r²SCAN ΔSCF on r²SCAN+rVV10 geometries predicts that an S atom (bonded to 3 O and C) of intact adsorbed MeSO3H on bare Co(0001) (coverage 1.19 per nm²) (remark: its lab check passed, but had no case like this; at best metastable, as a reacted form is lower) has a core-level S 2p3/2 binding energy (from the Fermi level, calibrated to one measured line) of 168.48 eV.

HSE06 ΔSCF on r²SCAN+rVV10 geometries gives an S atom (bonded to 2 H, and to Zr of the surface; donating an H bond to O) of intact adsorbed H2S on clean monoclinic ZrO2(-111) surface (adsorption density 0.75 nm⁻²) (remark: its lab check passed, but had no case like this; at best metastable, as a reacted form is lower) a core-level S 2p3/2 binding energy (from the vacuum level of the adsorbate-free surface, calibrated to one measured line) of 168.83 eV.